formula & case & functional & remark & result \\
\hline
NH$_2$/NH-terminated amorphous Si$_3$N$_4$ (4.3 NH$_2$/nm², 4.3 NH/nm²) & reaction Ru(dmbd)(CO)3 → Ru(dmbd)(CO)2* + CO (Ru(dmbd)(CO)3 = tricarbonyl(2,3-dimethylbutadiene)ruthenium), 1.16 nm² cell, gas at 10 Pa & transition-state theory on optB88-vdW//r2SCAN+rVV10 & r2SCAN+rVV10 missed its lab check on sticking probabilities; its edge-sharing tetrahedra may be unusually reactive; one patch of a glass that a learned potential made; the slab has a lower form & Arrhenius E$_a$ of the reaction from the adsorbed state at 250 °C 1.65 eV; log10 of the forward rate constant from the adsorbed state (s⁻¹) at 250 °C -2.2; base-10 logarithm of the reverse rate coefficient in s⁻¹ at 250 °C 4.2; log10 of the fraction of impinging molecules that react at 250 °C -12.3 \\
amorphous Al$_2$O$_3$ surface bearing 7.2 OH groups per nm² & reaction O-H* + MoO2Cl2 → O-MoO2Cl* + HCl at a full inhibitor layer of trichloro(propyl)silane (bound by Si(nPr)Cl3 + H* → SiC3H7Cl2* + HCl; 2.7 per nm²), 1.11 nm² cell, gas at 10 Pa & transition-state theory on HSE06-D3(BJ)//r2SCAN+rVV10 & not checked against measurements; from a constrained structure, not a true saddle; one patch of a glass that a learned potential made; the slab has a lower form; with estimated vibrations & Arrhenius E$_a$ of the reaction from the adsorbed state at 400 °C 1.12 eV; log10 of the forward rate constant from the adsorbed state (s⁻¹) at 400 °C 3.1; log10 of the fraction of impinging molecules that react at 400 °C -7.8 \\
clean (110) facet of W & reaction HfI4 → HfI3* + I* at a full inhibitor layer of pyridine (bound by pyridine → C5H4N* + ½ H2; 4.7 per nm²), less one molecule per cell,, 1.48 nm² cell, gas at 10 Pa & transition-state theory on r2SCAN+rVV10 & not checked against measurements; from a constrained structure, not a true saddle; the inhibitors move aside, over an unknown barrier; the rate leaves out the wait in a deeper state, so may be far too fast; the top may be a constrained point on the way into the layer; with estimated vibrations & Arrhenius E$_a$ of the reaction from the adsorbed state at 250 °C 0.26 eV; log₁₀ of the Arrhenius prefactor for the surface reaction starting from the adsorbed state, in s⁻¹, at 250 °C 12.2; log10 of the forward rate constant from the adsorbed state (s⁻¹) at 250 °C 9.8; base-10 logarithm of the reverse rate coefficient in s⁻¹ at 250 °C -8.3; log10 of the fraction of impinging molecules that react at 250 °C 0.0 \\
amorphous SiO$_2$ surface bearing 4.1 OH groups per nm² & reaction [C5H9O2]* + Ru(tmm)(CO)3 → [C5H9O2]Ru(tmm)(CO)2* + CO (Ru(tmm)(CO)3 = tricarbonyl(trimethylenemethane)ruthenium) at a full inhibitor layer of pivalic acid (bound by tBuCOOH + OH* → C5H9O2* + H2O; 2.8 per nm²), less one molecule per cell,, 1.45 nm² cell, gas at 10 Pa & transition-state theory on optB88-vdW//r2SCAN+rVV10 & not checked against measurements; an unconfirmed saddle; one patch of a glass that a learned potential made; the slab has a lower form; with estimated vibrations & Arrhenius E$_a$ of the reaction from the adsorbed state at 250 °C 1.71 eV; log10 of the forward rate constant from the adsorbed state (s⁻¹) at 250 °C -3.6; base-10 logarithm of the reverse rate coefficient in s⁻¹ at 250 °C 11.1; log10 of the fraction of impinging molecules that react at 250 °C -13.0 \\